First-principles data

Within r2SCAN+SOC, a neutral In vacancy (3-fold site) in La3Rh2In3 [P-1] (32-atom cell) is found to have a density of states N(E) averaged over approximately E_F ± 0.4 eV of 0.527 states/eV per atom.

A substitutional silver impurity at the palladium site (Ag_Pd) (next to 6 Ca and 3 Sn) in Ca-Pd-Sn compound CaPdSn [No. 157] (substituted fraction x = 1/9) was studied in GGA-PBEsol, where its density of states N(E) averaged over approximately E_F ± 0.4 eV equals 0.512 states/eV per atom.

Within r2SCAN meta-GGA, a neutral iridium antisite on the rhodium site (Ir_Rh) in Ba-Rh-Ir-Sn compound BaRhIrSn2 [No. 129] (30 atoms/cell) is found to have a density of states N(E) averaged over approximately E_F ± 0.4 eV of 0.627 states/eV per atom.

In substituting for Ti in Ti2GaC MAX phase [P63/mmc] (1 in 16) was studied in MS1, where its density of states N(E) averaged over approximately E_F ± 0.4 eV equals 0.347 states/eV per atom.

Within HSE06 hybrid DFT, a substitutional hafnium impurity at the tantalum site (Hf_Ta) (site 3 of 4) in tantalum tungsten aluminum carbide Ta2WAlC2 [No. 156] (substituted fraction x = 1/16) (remark: doubtful: the cells may differ in a second way, such as a distortion that only some of them made, so their differences needn't come from the stated change) is found to have a density of states N(E) averaged over approximately E_F ± 0.4 eV of 0.251 states/eV per atom.

Within GGA-PBEsol, Sb substituting for P in Ni8In2P [P4/mmm] (1 in 4) is found to have a density of states N(E) averaged over approximately E_F ± 0.4 eV of 0.895 states/eV per atom.

A substitutional calcium impurity at the strontium site (Ca_Sr) (5-fold site) in Sr-In-Ga compound Sr5InGa5 [No. 187] (substituted fraction x = 1/15) was studied in optB88-vdW, where its density of states N(E) averaged over approximately E_F ± 0.4 eV equals 0.548 states/eV per atom.

Within HSE06 hybrid DFT, a substitutional copper impurity at the zinc site (Cu_Zn) in Ca-Ni-Zn compound Ca3Ni7Zn2 [No. 12] (substituted fraction x = 1/6) is found to have a density of states N(E) averaged over approximately E_F ± 0.4 eV of 0.419 states/eV per atom.

A substitutional platinum impurity at the palladium site (Pt_Pd) in full-Heusler Pd2SnTi (substituted fraction x = 1/16) was studied in HSE06 hybrid DFT, where its density of states N(E) averaged over approximately E_F ± 0.4 eV equals 0.424 states/eV per atom.

A neutral Ca vacancy (site 2 of 2) in SrCa2YPt [P4/mmm] (30-atom cell) was studied in r2SCAN meta-GGA, where its density of states N(E) averaged over approximately E_F ± 0.4 eV equals 0.830 states/eV per atom.

A substitutional gallium impurity at the boron site (Ga_B) in yttrium rhodium boride YRh3B2 [No. 191] (substituted fraction x = 1/12) was studied in GGA-PBEsol, where its density of states N(E) averaged over approximately E_F ± 0.4 eV equals 0.377 states/eV per atom.

Within r2SCAN+SOC, a substitutional bismuth impurity at the niobium site (Bi_Nb) in niobium sulfide NbS [No. 164] (substituted fraction x = 1/18) is found to have a density of states N(E) averaged over approximately E_F ± 0.4 eV of 0.583 states/eV per atom.

A neutral missing zirconium atom (v_Zr) in hafnium zirconium platinum telluride HfZrPtTe6 [No. 156] (36 atoms/cell) was studied in MS0, where its density of states N(E) averaged over approximately E_F ± 0.4 eV equals 0.352 states/eV per atom.

the molybdenum boride Mo3B4 [No. 71] was studied in LAK, where its density of states N(E) averaged over approximately E_F ± 0.4 eV equals 0.387 states/eV per atom.

the Zr-Nb-Sn compound ZrNbSn [No. 139] was studied in HSE06 hybrid DFT, where its density of states N(E) averaged over approximately E_F ± 0.4 eV equals 0.453 states/eV per atom.

Within GGA-PBEsol, a substitutional nickel impurity at the silver site (Ni_Ag) (5-fold site) in strontium palladium silver antimonide Sr2PdAg3Sb4 [No. 115] (doped with 16.7% nickel) is found to have a density of states N(E) averaged over approximately E_F ± 0.4 eV of 0.368 states/eV per atom.

A substitutional lithium impurity at the titanium site (Li_Ti) in β-AuTi3 (substituted fraction x = 1/24) was studied in r2SCAN meta-GGA, where its density of states N(E) averaged over approximately E_F ± 0.4 eV equals 1.036 states/eV per atom.

Within GGA-PBEsol, the Pd-In-Ga compound Pd2InGa [No. 194] is found to have a density of states N(E) averaged over approximately E_F ± 0.4 eV of 0.304 states/eV per atom.

Sc9ZrIn2 [P4/mmm] was studied in WC, where its density of states N(E) averaged over approximately E_F ± 0.4 eV equals 1.385 states/eV per atom.

A neutral missing tin atom (v_Sn) (site 1 of 5) in Ge2Si7Sn7 [No. 3] (32 atoms/cell) was studied in GGA-PBEsol (remark: doubtful: a label or description may not fit the structure that was computed), where its density of states N(E) averaged over approximately E_F ± 0.4 eV equals 0.197 states/eV per atom.

A substitutional cobalt impurity at the rhodium site (Co_Rh) in B2 AlRh (substituted fraction x = 1/16) was studied in HSE06 hybrid DFT, where its density of states N(E) averaged over approximately E_F ± 0.4 eV equals 0.195 states/eV per atom.

A substitutional lanthanum impurity at the barium site (La_Ba) in barium silver phosphide BaAg6P2 [No. 123] (substituted fraction x = 1/4) was studied in GGA-PBEsol, where its density of states N(E) averaged over approximately E_F ± 0.4 eV equals 0.329 states/eV per atom.

Within HSE06 hybrid DFT, a neutral magnesium antisite on the antimony site (Mg_Sb) (site 3 of 3) in magnesium lanthanum nickel antimonide MgLa2Ni3Sb4 [No. 115] (30 atoms/cell) is found to have a density of states N(E) averaged over approximately E_F ± 0.4 eV of 0.302 states/eV per atom.

the calcium copper phosphide CaCu2P2 [No. 139] was studied in r2SCAN+SOC, where its density of states N(E) averaged over approximately E_F ± 0.4 eV equals 0.261 states/eV per atom.

Within r2SCAN meta-GGA, B substituting for Se in Ti5Se4 [I4/m] (1 in 12) is found to have a density of states N(E) averaged over approximately E_F ± 0.4 eV of 0.803 states/eV per atom.

Within rVV10, a substitutional antimony impurity at the selenium site (Sb_Se) (site 3 of 4) in titanium tungsten molybdenum selenide Ti2WMoSe8 [No. 44] (substituted fraction x = 1/16) is found to have a density of states N(E) averaged over approximately E_F ± 0.4 eV of 0.396 states/eV per atom.

Within r2SCAN+SOC, a neutral carbon interstitial (C_i) in Y-Pd-Al compound YPd3Al2 [No. 194] (36 atoms/cell) is found to have a density of states N(E) averaged over approximately E_F ± 0.4 eV of 0.406 states/eV per atom.

Within HSE06 hybrid DFT, the tantalum gallium carbide Ta4GaC3 [No. 194] is found to have a density of states N(E) averaged over approximately E_F ± 0.4 eV of 0.259 states/eV per atom.

A neutral missing platinum atom (v_Pt) in rhodium platinum boride RhPt2B [No. 59] (32 atoms/cell) was studied in GGA-PBEsol, where its density of states N(E) averaged over approximately E_F ± 0.4 eV equals 0.705 states/eV per atom.

A neutral native calcium interstitial (Ca_i) in calcium lanthanum selenide CaLa4Se5 [No. 87] (30 atoms/cell) was studied in r2SCAN meta-GGA, where its density of states N(E) averaged over approximately E_F ± 0.4 eV equals 0.524 states/eV per atom.

Ti2NbSn [Ama2] was studied in GGA-PBEsol, where its density of states N(E) averaged over approximately E_F ± 0.4 eV equals 1.370 states/eV per atom.

A neutral missing platinum atom (v_Pt) (site 1 of 3) in yttrium platinum aluminum germanide Y2Pt4Al3Ge [No. 115] (30 atoms/cell) was studied in r2SCAN meta-GGA, where its density of states N(E) averaged over approximately E_F ± 0.4 eV equals 0.437 states/eV per atom.